formula, space group, case, functional, remark, result
HfCoAl2, P4/mmm, "Ta substituting for Hf, 1 in 8", PBEsol, -, electronic density of states near the Fermi level (within about 0.4 eV) 0.622 states/eV per atom; spin polarisation in the vicinity of the Fermi level -1.35 %; largest single-site spin moment (m_max) 0.328 Bohr magnetons
GeNi2Sr, P63/mmc, "neutral vacant Ni site, supercell of 32 atoms", LDA, -, electronic density of states near the Fermi level (within about 0.4 eV) 0.623 states/eV per atom
Mg2Ni3In, P63/mmc, "neutral Mg-on-In antisite, 36-atom cell", HSE06, -, electronic density of states near the Fermi level (within about 0.4 eV) 0.416 states/eV per atom
Ti3Se4, P63/m, "Re substituting for Ti, 1 in 12", PBEsol, -, electronic density of states near the Fermi level (within about 0.4 eV) 0.575 states/eV per atom
Bi2Hf4PSb, P-3m1, -, WC, -, electronic density of states near the Fermi level (within about 0.4 eV) 0.324 states/eV per atom
CaLaN4, C2, "neutral N interstitial, 24-atom cell", TM, -, electronic density of states near the Fermi level (within about 0.4 eV) 0.441 states/eV per atom
Ir5In3, Cmmm, "neutral Ir vacancy (site 2 of 3), 32-atom cell", HISS, -, electronic density of states near the Fermi level (within about 0.4 eV) 0.466 states/eV per atom
AgB2Ba2O6, C2/m, "B-site C, 1 out of 6", PBEsol, "doubtful: the average over energy may be far from the value at the Fermi level itself, and can even change the other way", electronic density of states near the Fermi level (within about 0.4 eV) 0.119 states/eV per atom
paramontroseite VO2, Pnma, "Zr substituting for V, 1 in 8", PBEsol, -, electronic density of states near the Fermi level (within about 0.4 eV) 0.518 states/eV per atom; spin polarisation in the vicinity of the Fermi level 90.69 %; total spin moment per cell 7 Bohr magnetons; largest single-site spin moment (m_max) 0.894 Bohr magnetons
CoInSb, F-43m, "neutral vacant In site, supercell of 24 atoms", rev-vdW-DF2, -, electronic density of states near the Fermi level (within about 0.4 eV) 0.864 states/eV per atom
AgGaSc2, Fm-3m, "neutral antisite Ag on the Sc sublattice, supercell of 32 atoms", HSE06, -, electronic density of states near the Fermi level (within about 0.4 eV) 0.459 states/eV per atom
Al4N2PAs, P3m1, "neutral N vacancy (site 2 of 2), 32-atom cell", rev-vdW-DF2, -, electronic density of states near the Fermi level (within about 0.4 eV) 0.134 states/eV per atom
MgSc5Zn4, P4/mmm, "Zr substituting for Sc (site 3 of 3), 1 in 20", r2SCAN, -, electronic density of states near the Fermi level (within about 0.4 eV) 0.787 states/eV per atom
AlCu4Zn4, I4/mmm, "Zn-site Hg, 1 out of 12", LDA, -, electronic density of states near the Fermi level (within about 0.4 eV) 0.243 states/eV per atom
MgSc4In3, Pmma, "Ta substituting for Sc (site 2 of 2), 1 in 16", rMS-RPBEl, -, electronic density of states near the Fermi level (within about 0.4 eV) 0.786 states/eV per atom
CN2Ti2V, I4mm, "neutral vacant C site, supercell of 30 atoms", vdW-DF2, -, electronic density of states near the Fermi level (within about 0.4 eV) 0.550 states/eV per atom
Ga4Al2N5As, P3m1, -, MN15-L, -, electronic density of states near the Fermi level (within about 0.4 eV) 0.089 states/eV per atom
BiMg2Pd3, C2/m, -, PBEsol, -, electronic density of states near the Fermi level (within about 0.4 eV) 0.341 states/eV per atom
Hf4ZrCN4, I4mm, -, optPBE-vdW, doubtful, electronic density of states near the Fermi level (within about 0.4 eV) 0.265 states/eV per atom
Nb2VMo, F-43m, "neutral V-on-Nb antisite (next to 4 Mo and 4 Nb), 32-atom cell", r2SCAN, -, electronic density of states near the Fermi level (within about 0.4 eV) 1.187 states/eV per atom
Ba4Ga2O, P21/m, -, r2SCAN+SOC, -, electronic density of states near the Fermi level (within about 0.4 eV) 0.709 states/eV per atom
HfPt3Se6Te2, P3m1, "neutral Pt vacancy (site 3 of 3), 36-atom cell", r2SCAN, -, electronic density of states near the Fermi level (within about 0.4 eV) 0.334 states/eV per atom
InAl5N4P2, Cm, -, PBEsol, -, electronic density of states near the Fermi level (within about 0.4 eV) 0.049 states/eV per atom
Al3Fe2Si, Fd-3m, "Al-site Ga, 1 out of 12", HSE06, -, electronic density of states near the Fermi level (within about 0.4 eV) 0.303 states/eV per atom
Ti2Pd2Au2InAl, P-4m2, "neutral Au-on-Ti antisite (8-fold site), 32-atom cell", rev-vdW-DF2, "doubtful: the average over energy may be far from the value at the Fermi level itself, and can even change the other way", electronic density of states near the Fermi level (within about 0.4 eV) 0.605 states/eV per atom
Hf2NbSi8Ti, Pm, -, v2-sregTM, -, electronic density of states near the Fermi level (within about 0.4 eV) 0.364 states/eV per atom
OTi3Zr, Pm-3m, -, HSE12s, -, electronic density of states near the Fermi level (within about 0.4 eV) 0.563 states/eV per atom
Mg2Y3Ag, P4/mmm, "neutral Ag vacancy, 24-atom cell", optB88-vdW, -, electronic density of states near the Fermi level (within about 0.4 eV) 1.079 states/eV per atom
Cu2Sr2Zn, C2/m, -, SOGGA, -, electronic density of states near the Fermi level (within about 0.4 eV) 0.541 states/eV per atom
B2Co5P, Fmmm, "Co-site Fe (4-fold site), 1 out of 20", PBEsol, doubtful: it relaxed to a cell whose proportions differ from the given one's by over 8%, electronic density of states near the Fermi level (within about 0.4 eV) 0.964 states/eV per atom; spin polarisation in the vicinity of the Fermi level -23.27 %; total spin moment per cell 8.172 Bohr magnetons; largest single-site spin moment (m_max) 1.125 Bohr magnetons
monoclinic C5Nb6, C2/m, "Nb-site In (site 1 of 2), 1 out of 18", r2SCAN+SOC, -, electronic density of states near the Fermi level (within about 0.4 eV) 0.317 states/eV per atom
AsMnSe4, -, "Mn-site Ti in a sheet, 16.7% Ti substitution", r2SCAN, -, electronic density of states near the Fermi level (within about 0.4 eV) 0.287 states/eV per atom; spin polarisation in the vicinity of the Fermi level 2.93 %; total spin moment per cell 11.74 Bohr magnetons; largest single-site spin moment (m_max) 3.141 Bohr magnetons